DFT results

1. V_O near the a-Al₂O₃/bixbyite-In₂O₃(001) interface, 1.2 Å into the amorphous Al2O3 from interface 1, total charge +2, reaction: H in the O vacancy + H on a nearby anion → the vacancy + H2: r²SCAN + harmonic transition-state theory (remark: one path at one site in one model; only H's modes are counted; no tunnelling; not checked against measurements) reverse H/D kinetic isotope effect at 125 °C 2.7, reverse H/D kinetic isotope effect at 400 °C 2.2
2. an N vacancy near the interface of Si3N4 on Si(001), 0.3 Å into the amorphous Si3N4 from interface 1, total charge +1, reaction: among the atoms of the N vacancy + H2, a step that breaks H-H and forms Si-H, Si-N and Si-H: r²SCAN + harmonic transition-state theory (remark: one path at one site in one model; a more direct path may be much lower; only H's modes are counted; no tunnelling; not checked against measurements) reverse H/D kinetic isotope effect at 125 °C 1.8, reverse H/D kinetic isotope effect at 400 °C 1.4
3. vacant O site near the boundary between non-crystalline Al₂O₃ and non-crystalline InGaZn₄O₇, 2.1 Å into the amorphous Al2O3 from interface 2, total charge +2, reaction: H in the O vacancy + H on a nearby anion → the vacancy + H2: r²SCAN + harmonic transition-state theory (remark: one path at one site in one model; the products have a lower arrangement; only H's modes are counted; no tunnelling; not checked against measurements) reverse H/D kinetic isotope effect at 125 °C 2.1, reverse H/D kinetic isotope effect at 400 °C 2.0
4. a Si dangling bond (backed by two O and one Si) near the interface of SiO2 on Si0.75Ge0.25(110) strained to Si, 1.4 Å into the amorphous SiO2 from interface 1, total charge -1, reaction: Si-H + H in a bond of the channel → bare Si + H2: r²SCAN + harmonic transition-state theory (remark: one path at one site in one model; the bonds that change differ from those named; the products have a lower arrangement; only H's modes are counted; no tunnelling; the same calculation in HSE06 missed its lab check) reverse H/D kinetic isotope effect at 125 °C 4.1, reverse H/D kinetic isotope effect at 400 °C 2.7
5. a regular Hf-O bond near the interface of amorphous HfO2 on amorphous In2O3, 2.0 Å into the amorphous HfO2 from interface 1, total charge 0, reaction: Hf-O + H2 → Hf-H + H-O: r²SCAN + harmonic transition-state theory (remark: one path at one site in one model; an end point may not be fully relaxed; the path dips below its end; the products have a lower arrangement; only H's modes are counted, with one too many at the saddle; no tunnelling; not checked against measurements) reverse H/D kinetic isotope effect at 125 °C 1.8, reverse H/D kinetic isotope effect at 400 °C 1.3
6. an O vacancy near the interface of Al2O3 on GaN(0001), 0.8 Å into the amorphous Al2O3 from interface 1, the Ga face, (0001), of GaN against Al2O3, total charge +1, reaction: H in the O vacancy → the vacancy + H on a nearby anion: r²SCAN + harmonic transition-state theory (remark: one path at one site in one model; the products have a lower arrangement; only H's modes are counted; no tunnelling; not checked against measurements) reverse H/D kinetic isotope effect at 125 °C 4.8, reverse H/D kinetic isotope effect at 400 °C 2.7
7. a regular Ge-O bond near the interface of GeO2 on Ge(001), 1.4 Å into the amorphous GeO2 from interface 1, total charge 0, reaction: Ge-O + HF → Ge-F + H-O: r²SCAN + harmonic transition-state theory (remark: one path at one site in one model; may include a change elsewhere in the stack; the bonds that change differ from those named; more than one step, with one saddle converged; only H's modes are counted, with one too many at the saddle; no tunnelling; not checked against measurements) reverse H/D kinetic isotope effect at 125 °C 1.1, reverse H/D kinetic isotope effect at 400 °C 1.0
8. V_N near the Si₃N₄/Al₀.₂₅Ga₀.₇₅N interface on the polar faces of Al₀.₂₅Ga₀.₇₅N, 1.4 Å into the Al0.25Ga0.75N from interface 1, the metal face, (0001), of Al0.25Ga0.75N against Si3N4, total charge +1, reaction: the N vacancy + H2 → 2 H on its cations: r²SCAN + harmonic transition-state theory (remark: one path at one site in one model; a doubtful saddle; no saddle lies above both ends; only H's modes are counted; no tunnelling; not checked against measurements) reverse H/D kinetic isotope effect at 125 °C 0.5, reverse H/D kinetic isotope effect at 400 °C 0.7
9. an O vacancy near the interface of HfO2/SiO2 on Si(001), 0.3 Å into the Si from interface 1, the upper (001) face of Si against SiO2, total charge +1, reaction: Si-H-Si → Si-Si + H on a nearby anion: r²SCAN + harmonic transition-state theory (remark: one path at one site in one model; the products have a lower arrangement; only H's modes are counted; no tunnelling; not checked against measurements) reverse H/D kinetic isotope effect at 125 °C 4.5, reverse H/D kinetic isotope effect at 400 °C 2.6
10. threefold-coordinated Si atom with one dangling bond and three Si neighbours, near the interface between SiO₂ and Si(001) (model no. 3), 0.8 Å into the Si from interface 2, total charge -1, reaction: Si-H + H in a bond of the channel → bare Si + H2: r²SCAN + harmonic transition-state theory (remark: one path at one site in one model; the bonds that change differ from those named; the products have a lower arrangement; only H's modes are counted; no tunnelling; the same calculation in HSE06 missed its lab check) reverse H/D kinetic isotope effect at 125 °C 3.7, reverse H/D kinetic isotope effect at 400 °C 2.6
11. threefold-coordinated Si atom bonded to two N and one O, close to the Si₄O₅N₂/Si(001) interface, 1.9 Å into the amorphous Si4O5N2 from interface 1, total charge +1, reaction: Si-H + H on an anion → bare Si + H2: r²SCAN + harmonic transition-state theory (remark: one path at one site in one model; the bonds that change differ from those named; only H's modes are counted; no tunnelling; not checked against measurements) reverse H/D kinetic isotope effect at 125 °C 2.0, reverse H/D kinetic isotope effect at 400 °C 2.0
12. near-interface regular oxygen atom, a-Al₂O₃ on a-InGa₃Zn₂O₈, 3.9 Å into the amorphous InGa3Zn2O8 from interface 2, total charge +1, reaction: O-H → H on another O, sought towards the channel's middle: r²SCAN + harmonic transition-state theory (remark: one path at one site in one model; only H's modes are counted; no tunnelling; not checked against measurements) reverse H/D kinetic isotope effect at 125 °C 3.1, reverse H/D kinetic isotope effect at 400 °C 2.1
13. near-interface Ga dangling bond with three N back-bonds at SiO₂ on both polar faces of Al₀.₂₅Ga₀.₇₅N, 0.6 Å into the Al0.25Ga0.75N from interface 1, the metal face, (0001), of Al0.25Ga0.75N against SiO2, total charge +1, reaction: Ga-H + H on an anion → bare Ga + H2: r²SCAN + harmonic transition-state theory (remark: one path at one site in one model; only H's modes are counted, with one too many at the saddle; no tunnelling; not checked against measurements) reverse H/D kinetic isotope effect at 125 °C 1.3, reverse H/D kinetic isotope effect at 400 °C 1.3
14. an O vacancy near the interface of amorphous SiO2 on amorphous InGaZnO4 (model 2), 5.4 Å into the amorphous SiO2 from interface 1, total charge 0, reaction: Si-Si + H2S → Si-SH + H-Si: r²SCAN + harmonic transition-state theory (remark: one path at one site in one model; an end point may not be fully relaxed; more than one step, with one saddle converged; only H's modes are counted; no tunnelling; not checked against measurements) reverse H/D kinetic isotope effect at 125 °C 2.4, reverse H/D kinetic isotope effect at 400 °C 1.8
15. Ge DB backed by three Ge atoms near the Ge(001)/SiO₂ interface, 0.7 Å into the Ge from interface 1, total charge +1, reaction: Ge-H + H on an anion → bare Ge + H2: r²SCAN + harmonic transition-state theory (remark: one path at one site in one model; only H's modes are counted; no tunnelling; not checked against measurements) reverse H/D kinetic isotope effect at 125 °C 2.0, reverse H/D kinetic isotope effect at 400 °C 1.9
16. Ga DB (As_2O back-bonded) near Al₂O₃/GaAs(001) with Ga termination, 0.8 Å into the GaAs from interface 1, the upper cation-terminated (001) face of GaAs against Al2O3, total charge 0, reaction: Ga• + HF → Ga-F + H: r²SCAN + harmonic transition-state theory (remark: one path at one site in one model; the released atom ends up bonded, not free; only H's modes are counted, with one too many at the saddle; no tunnelling; not checked against measurements) reverse H/D kinetic isotope effect at 125 °C 1.7, reverse H/D kinetic isotope effect at 400 °C 1.3
17. Si dangling bond back-bonded to one Ge, one O and one Si near the interface of HfO₂/SiO₂ on Si₀.₇₅Ge₀.₂₅(001) pseudomorphically strained to Si, 0.6 Å into the Si0.75Ge0.25 from interface 1, the upper (001) face of Si0.75Ge0.25 against SiO2, total charge 0, reaction: Si-H → bare Si + H on a nearby anion: r²SCAN + harmonic transition-state theory (remark: one path at one site in one model; the products have a lower arrangement; only H's modes are counted; no tunnelling; the same calculation in HSE06 missed its lab check) reverse H/D kinetic isotope effect at 125 °C 1.3, reverse H/D kinetic isotope effect at 400 °C 1.3
18. a Si dangling bond (backed by three N) near the interface of Si3N4 on the polar faces of GaN, 1.0 Å into the amorphous Si3N4 from interface 2, the N face, (000-1), of GaN against Si3N4, total charge 0, reaction: Si• + H2 → Si-H + H: r²SCAN + harmonic transition-state theory (remark: one path at one site in one model; the products have a lower arrangement; only H's modes are counted; no tunnelling; not checked against measurements) reverse H/D kinetic isotope effect at 125 °C 2.0, reverse H/D kinetic isotope effect at 400 °C 1.7
19. As dangling bond (back-bonds to one As, one Ga and one In) near Al₂O₃ on In₀.₅Ga₀.₅As(001) with an As-terminated surface, 1.3 Å into the In0.5Ga0.5As from interface 1, the upper As-terminated (001) face of In0.5Ga0.5As against Al2O3, total charge 0, reaction: As-H + H2O → As-OH + H2: r²SCAN + harmonic transition-state theory (remark: one path at one site in one model; an end point may not be fully relaxed; more than one step, with one saddle converged; the path dips below its end; only H's modes are counted; no tunnelling; not checked against measurements) reverse H/D kinetic isotope effect at 125 °C 1.7, reverse H/D kinetic isotope effect at 400 °C 1.7
20. a regular C-C bond near the interface of SiO2 on the polar faces of 4H-SiC (model 4), 1.1 Å into the 4H-SiC from interface 1, the Si face, (0001), of 4H-SiC against SiO2, total charge 0, reaction: C-C + HCl → C-Cl + H-C: r²SCAN + harmonic transition-state theory (remark: one path at one site in one model; the end is hardly a minimum; only H's modes are counted, with one too many at the saddle; no tunnelling; not checked against measurements) reverse H/D kinetic isotope effect at 125 °C 1.1, reverse H/D kinetic isotope effect at 400 °C 1.1
21. near-interface regular oxygen atom, a-Al₂O₃ on a-In₃GaZn₂O₈, 3.9 Å into the amorphous In3GaZn2O8 from interface 1, total charge +1, reaction: O-H → H on another O, sought towards the channel's middle: r²SCAN + harmonic transition-state theory (remark: one path at one site in one model; may include a change elsewhere in the stack; the products have a lower arrangement; only H's modes are counted, with one too many at the saddle; no tunnelling; not checked against measurements) reverse H/D kinetic isotope effect at 125 °C 1.0, reverse H/D kinetic isotope effect at 400 °C 1.0
22. an O vacancy near the interface of amorphous HfO2 on monolayer MoS2, 1.1 Å into the amorphous HfO2 from interface 1, total charge +1, reaction: H in the O vacancy → the vacancy + H on a nearby anion: r²SCAN+rVV10 + harmonic transition-state theory (remark: one path at one site in one model; may include a change elsewhere in the stack; the end is hardly a minimum; only H's modes are counted, with one too many at the saddle; no tunnelling; not checked against measurements) reverse H/D kinetic isotope effect at 125 °C 1.2, reverse H/D kinetic isotope effect at 400 °C 1.1
23. a Si dangling bond (backed by three Si) near the interface of Al2O3 on Si(001), 0.9 Å into the Si from interface 1, the upper (001) face of Si against Al2O3, total charge 0, reaction: Si• + H2O → Si-OH + H: r²SCAN + harmonic transition-state theory (remark: one path at one site in one model; the bonds that change differ from those named; the released atom ends up bonded, not free; only H's modes are counted; no tunnelling; not checked against measurements) reverse H/D kinetic isotope effect at 125 °C 2.7, reverse H/D kinetic isotope effect at 400 °C 1.9
24. vacant O site near the boundary between non-crystalline Al₂O₃ and non-crystalline InGaZnO₄, 2.4 Å into the amorphous InGaZnO4 from interface 1, total charge +1, reaction: H in the O vacancy → the vacancy + H on a nearby anion: r²SCAN + harmonic transition-state theory (remark: one path at one site in one model; the products have a lower arrangement; only H's modes are counted; no tunnelling; not checked against measurements) reverse H/D kinetic isotope effect at 125 °C 5.3, reverse H/D kinetic isotope effect at 400 °C 2.8
25. vacant O site near the boundary between non-crystalline Al₂O₃ and non-crystalline SiO₂, 5.2 Å into the amorphous Al2O3 from interface 1, total charge +1, reaction: H in the O vacancy → the vacancy + H on a nearby anion: r²SCAN + harmonic transition-state theory (remark: one path at one site in one model; the products have a lower arrangement; only H's modes are counted, with one too many at the saddle; no tunnelling; not checked against measurements) reverse H/D kinetic isotope effect at 125 °C 1.3, reverse H/D kinetic isotope effect at 400 °C 1.1
26. Ga dangling bond back-bonded to three N atoms near the Al₂O₃/Al₀.₂₅Ga₀.₇₅N(0001) interface, 0.9 Å into the Al0.25Ga0.75N from interface 1, the Ga face, (0001), of Al0.25Ga0.75N against Al2O3, total charge 0, reaction: Ga• + HCl → Ga-Cl + H: r²SCAN + harmonic transition-state theory (remark: one path at one site in one model; the released atom ends up bonded, not free; only H's modes are counted; no tunnelling; not checked against measurements) reverse H/D kinetic isotope effect at 125 °C 0.7, reverse H/D kinetic isotope effect at 400 °C 1.0
27. SiO₂ on biaxially strained Si₀.₅Ge₀.₅(001) (in-plane lattice constant of Si), Si dangling bond (backed by two Si and one Ge, a model of the Pb1 centre) near the interface, 1.0 Å into the Si0.5Ge0.5 from interface 1, total charge +1, reaction: Si-H + H in a bond of the channel → bare Si + H2: r²SCAN + harmonic transition-state theory (remark: one path at one site in one model; only H's modes are counted; no tunnelling; the same calculation in HSE06 missed its lab check) reverse H/D kinetic isotope effect at 125 °C 2.3, reverse H/D kinetic isotope effect at 400 °C 2.1
28. near-interface regular oxygen atom, a-HfO₂ on a-InGa₃Zn₂O₈, 1.0 Å into the amorphous HfO2 from interface 1, total charge +1, reaction: O-H → H on another O, sought towards the channel's middle: r²SCAN + harmonic transition-state theory (remark: one path at one site in one model; only H's modes are counted; no tunnelling; not checked against measurements) reverse H/D kinetic isotope effect at 125 °C 3.9, reverse H/D kinetic isotope effect at 400 °C 2.4
29. single O vacancy near where noncrystalline Al₂O₃ meets the (11-20) face of ZnO, 0.5 Å into the amorphous Al2O3 from interface 1, total charge +2, reaction: H in the O vacancy + H on a nearby anion → the vacancy + H2: r²SCAN + harmonic transition-state theory (remark: one path at one site in one model; the products have a lower arrangement; only H's modes are counted; no tunnelling; not checked against measurements) reverse H/D kinetic isotope effect at 125 °C 2.2, reverse H/D kinetic isotope effect at 400 °C 1.9
30. an O vacancy near the interface of amorphous Al2O3 on β-Ga2O3(-201), 3.3 Å into the β-Ga2O3 from interface 1, total charge +1, reaction: H in the O vacancy → the vacancy + H on a nearby anion: r²SCAN + harmonic transition-state theory (remark: one path at one site in one model; the products have a lower arrangement; only H's modes are counted; no tunnelling; not checked against measurements) reverse H/D kinetic isotope effect at 125 °C 4.8, reverse H/D kinetic isotope effect at 400 °C 2.6
31. vacant O site near the boundary between non-crystalline HfO₂ and non-crystalline InGaZnO₄, 0.1 Å into the amorphous InGaZnO4 from interface 2, total charge +1, reaction: H in the O vacancy → the vacancy + H on a nearby anion: r²SCAN + harmonic transition-state theory (remark: one path at one site in one model; an end point may not be fully relaxed; the products have a lower arrangement; only H's modes are counted; no tunnelling; not checked against measurements) reverse H/D kinetic isotope effect at 125 °C 5.2, reverse H/D kinetic isotope effect at 400 °C 2.8
32. an N dangling bond (backed by three Ga) near the interface of Al2SiO5 on GaN(0001), 1.1 Å into the GaN from interface 2, the N face, (000-1), of GaN against Al2SiO5, total charge +1, reaction: among the atoms of N-H + H on an anion, a step that breaks N-H, Al-O, O-H, O-Al, Al-O and Al-O and forms N-H, Al-O, O-Al, Al-O, O-Al and O-H: r²SCAN + harmonic transition-state theory (remark: one path at one site in one model; a more direct path may be much lower; an end point may not be fully relaxed; more than one step, with one saddle converged; only H's modes are counted; no tunnelling; not checked against measurements) reverse H/D kinetic isotope effect at 125 °C 4.3, reverse H/D kinetic isotope effect at 400 °C 2.6